Computed values

At the HSE06 level, ZnMg2S2Se (Cmc2_1) shows a computed band gap of 3.78 eV. According to HSE06, the (010) face of NiCrP (Pnma) (5.2 Å slab) (remark: not the ground state) has a computed band gap of 0.00 eV. At the r2SCAN+D3(BJ)-ATM level, the (001) face of CuSc3 (Pnma) (9.0 Å slab) shows a computed band gap of 0.00 eV. At the PBEsol level, the (11-20) surface of HfNbInC (P-3m1) (6.4 Å film) shows a computed band gap of 0.00 eV. According to HSE06, the (010) surface of BaCaZn (C2/m) (8.9 Å film) has a computed band gap of 0.00 eV. At the HSE06 level, the (001) face of WYN3 (Cmcm) (6.0 Å slab) shows a computed band gap of 3.10 eV. According to LDA, a (010)-oriented film of NiRuMo (about 8 Å thick, orientation given in the ordered crystal's axes, with cobalt in place of the outermost nickel) has a computed band gap of 0.00 eV. At the HSE06 level, Sm3SbO3 (C2/m) shows a computed band gap of 0.00 eV. At the PBEsol level, the (100) face of Zn4Pt2Sr (P4_2/mnm) (11.5 Å slab) shows a computed band gap of 0.00 eV. According to r2SCAN, HfZrSi2 (P4/mmm) has a computed band gap of 0.00 eV. At the HSEsol level, Ni3CoYb2Si4 (C222) shows a computed band gap of 0.00 eV. At the PBEsol level, the (110) face of Al2CuPd (Fm-3m) (12.7 Å slab) shows a computed band gap of 0.00 eV.